| Crystal | System | Functional | Remark | Result |
|---|---|---|---|---|
| the reaction Ti(CH3)Cl3* → Ti(CH3)Cl2* + Cl* on Si/Ti-terminated Ti5Si3(0001) | - | RPBE//rev-vdW-DF2 | this method puts whole depositions too far uphill; the program warned about an electronic state | energy of reaction with all species adsorbed separately -1.64 eV |
| conversion of adsorbed SiBr and H into adsorbed HBr and Si on Si-terminated HfSi(210) (axes b < c < a) | - | rev-vdW-DF2 | not checked against measurements | energy of reaction with all species adsorbed separately 1.05 eV |
| reaction CH2CCH* + O* → CHCCH* + OH* on the Rh(100) surface | - | optB88-vdW//rev-vdW-DF2 | not checked against measurements | energy of reaction with all species adsorbed separately 0.23 eV |
| reaction cyclo[CH2CH2CH2CHCH2CH2CHCH]* → cod* + H* on Al/Cu-terminated η2-CuAl(001) (axes b < c < a) | cod: 1,5-cyclooctadiene | r2SCAN+rVV10//rev-vdW-DF2 | not checked against measurements | energy of reaction with all species adsorbed separately 0.54 eV |
| on-surface decomposition of Al(CH3CH(CH2)CH3)3Br* to Al(CH3CH(CH2)CH3)2Br* and CH3CH(CH2)CH3* on the Al-terminated D023 ZrAl3(110) slab | - | RPBE//rev-vdW-DF2 | this method puts whole depositions too far uphill | energy of reaction with all species adsorbed separately -0.38 eV |
| reaction Hf(MeCp)2N* → Hf(MeCp)2* + N* on Hf/N-terminated HfN(100) | - | rev-vdW-DF2 | this method puts whole depositions too far uphill; an adsorbate's ring lies on the surface, and has nearly left its metal | energy of reaction with all species adsorbed separately 2.40 eV |
| the reaction CoCl2* + SiH3* → CoCl* + SiH3Cl* on Co/Si-terminated CoSi2(110) | - | rev-vdW-DF2 | this method puts whole depositions too far uphill | energy of reaction with all species adsorbed separately 0.08 eV |
| Ru(10-10) with 1.1 F/nm² on the terrace | etch step *RuO2 + *F → RuO2F(g) (the Ru is an adatom, and takes F from the terrace), cell area 0.92 nm² | r2SCAN+rVV10 | not checked against measurements; r2SCAN+rVV10's magnetism here may be an artefact; the open-shell product is less sure | reaction energy to the separated products 6.69 eV; desorption energy (E_des) of the gas-phase product 6.13 eV |
| the reaction CH3CC* → CH2CC* + H* on Al/Cu-terminated θ-CuAl2(101) | - | r2SCAN+rVV10//rev-vdW-DF2 | not checked against measurements | energy of reaction with all species adsorbed separately 0.13 eV |
| WO3 in the amorphous state | reaction W-O + H2O → W-OH + H-O of one molecule with one W-O bond, attack on the W of an WO5 unit at one 1.76 Å bond chosen for a low saddle point, leaving O shared by 2 W with a bridging angle of 126° | r2SCAN on r2SCAN+rVV10 geometries | the same calculation in r2SCAN+rVV10 missed its lab check on reaction energies; a learned potential made the glass; other bonds change too; its cells are open ones, with large voids; the search is unsure in glasses with a metal | energy of reaction from the separated gas molecule and glass, negative when energetically favored -1.04 eV |
| H/Ge(100)-(2×1) with H-Ge-Ge-H dimers | etch step (*Ge)2(*GeH)Ge(OCH3) + HCl(g) → (*Ge)2GeCl(OCH3) + *GeH2 (HCl breaking the Ge-Ge dimer bond), in-plane cell area of 1.28 nm² | rev-vdW-DF2//r2SCAN+rVV10 | not checked against measurements | ΔE (separated reactants → product) -0.61 eV |
| H-elimination step cyclo[CCH(O)CH2CH2CCHCH2CH2]* → cyclo[CCCH2CH2CCH(O)CH2CH2]* + H* on an Ir(100) slab | - | optB88-vdW//rev-vdW-DF2 | not checked against measurements | energy of reaction with all species adsorbed separately -0.42 eV |
| CH3CCH2_ads → CH3CCH_ads + H_ads on aluminum-terminated NiAl(100) | - | optB88-vdW//rev-vdW-DF2 | not checked against measurements | energy of reaction with all species adsorbed separately -0.43 eV |
| reaction of adsorbed MoF5 with adsorbed SiI3 to adsorbed MoF4 and adsorbed SiFI3 on Si-terminated hexagonal MoSi2(10-11) | - | r2SCAN+rVV10//rev-vdW-DF2 | this method puts whole depositions too far uphill; the surface itself rearranges; an adsorbate has partly split | energy of reaction with all species adsorbed separately 0.66 eV |
| otherwise clean InP(110) | reaction Cl* + H* → HCl(g) (recombinative desorption) at two bonded surface atoms (In-Cl and P-H), 1.47 nm² cell | rev-vdW-DF2//r2SCAN+rVV10 | not checked against measurements | reaction energy to the separated products 1.36 eV; E_rxn, adsorbed final state, no desorption 1.08 eV; E_des of the gaseous product 0.28 eV |
| H-terminated Si(110) (one H per surface Si atom) | etch step (*Si)(*SiH)SiI2 → the surface without it + SiI2(g) (SiI2 leaving; once the site has reacted with 1 HI), in-plane cell area of 1.25 nm² | rev-vdW-DF2//r2SCAN+rVV10 | r2SCAN+rVV10 missed its lab check on desorption | reaction energy to separated products 0.81 eV; desorption energy of the gas-phase product 0.62 eV |
| the reaction Ru(acac)3* → Ru(CH3C(O)CHC(CH2)O)(acac)2* + H* on Al/Ru-terminated RuAl(110) | acac: acetylacetonate | rev-vdW-DF2 | this method puts whole depositions too far uphill | energy of reaction with all species adsorbed separately -0.51 eV |
| reaction Ti(N(CH3)2)3(Cp)* → Ti(N(CH3)2)3* + (Cp)* on N/Ti-terminated TiN(100) | - | rev-vdW-DF2 | this method puts whole depositions too far uphill | energy of reaction with all species adsorbed separately -1.30 eV |
| elementary step *MoBr → *Mo + *Br on Mo(111) | - | r2SCAN+rVV10//rev-vdW-DF2 | this method puts whole depositions too far uphill | energy of reaction with all species adsorbed separately 0.02 eV |
| the reaction SiBrI2* → SiI2* + Br* on Si-terminated Mo5Si3(110) | - | rev-vdW-DF2 | not checked against measurements | energy of reaction with all species adsorbed separately -0.78 eV |
| Langmuir–Hinshelwood step cyclo[CH(O)CH2CH2CHCHCH2CH2CH](a) + O(a) → cyclo[C(O)CH2CH2CHCHCH2CH2CH](a) + OH(a) over Pt(111) | - | optB88-vdW//rev-vdW-DF2 | not checked against measurements | energy of reaction with all species adsorbed separately -0.87 eV |
| elementary step Mo(HCl)(NH2)Cl4* → Mo(NH2)Cl4* + HCl* on the Mo/N termination of β-Mo2N(001) | - | optB88-vdW//rev-vdW-DF2 | this method puts whole depositions too far uphill | energy of reaction with all species adsorbed separately -2.24 eV |
| CH3C(O)CHC(CH2)O_ads → CH3CCHC(CH2)O_ads + O_ads on aluminum-terminated Ni2Al3(10-11) | - | rev-vdW-DF2 | not checked against measurements | energy of reaction with all species adsorbed separately -0.78 eV |
| Zr2Al2O7 in the amorphous state | reaction Zr-O + NH3 → Zr-NH2 + H-O of one molecule with one Zr-O bond, one 2.03 Å site chosen for low transition-state and product energies, attacked Zr having 7 O nearest neighbours, leaving O having 1 Al and 2 Zr, at angles of 104° and 129° to the bond | r2SCAN on r2SCAN+rVV10 geometries | the same calculation in r2SCAN+rVV10 missed its lab check on reaction energies; a learned potential made the glass; other bonds change too; the search is unsure in glasses with a metal; the attacked bond doesn't fully break | energy of reaction from the separated gas molecule and glass, negative when energetically favored 0.92 eV |